First-principles data

RPBE//rev-vdW-DF2 run on reaction Ir(CH2CHCHCH2)(Cp)* → Ir(CH2CHCHCH2)* + (Cp)* on Ir(111) precovered with 5.6 CO per nm², cell cross-section 1.61 nm^2 (remark: any barrier to entering the layer is left out; the saddle is mainly another motion than the bond's breaking) finished: Ea,app (from the gas-phase reactant) = 2.38 eV
optB88-vdW//rev-vdW-DF2 run on Rh(211) surface step NH3(a) → NH2(a) + H(a) (1.7 MeCp/nm² preadsorbed), cell cross-section 1.78 nm^2 (remark: the same calculation in rev-vdW-DF2 missed its lab check on clean surfaces' barriers; the layer has a lower arrangement that the search missed; any barrier to entering the layer is left out) finished: Ea,app (from the gas-phase reactant) = 0.01 eV
optB88-vdW//rev-vdW-DF2 run on decomposition of adsorbed Mo(CO)6 to adsorbed Mo(CO)5 and CO over the molybdenum (110) surface with 9.1 preadsorbed CO per square nanometer, cell cross-section 1.75 nm^2 (remark: the same calculation in rev-vdW-DF2 missed its lab check on clean surfaces' barriers; any barrier to entering the layer is left out) finished: Ea,app (from the gas-phase reactant) = -1.82 eV
r²SCAN+rVV10//rev-vdW-DF2 run on the reaction N2H4* → 2 NH2* on Ru(0001) precovered with 2.9 PF3 per nm², 1.02 nm² cell (remark: the same calculation in rev-vdW-DF2 missed its lab check on clean surfaces' barriers; any barrier to entering the layer is left out) finished: Ea,app (from the gas-phase reactant) = -1.63 eV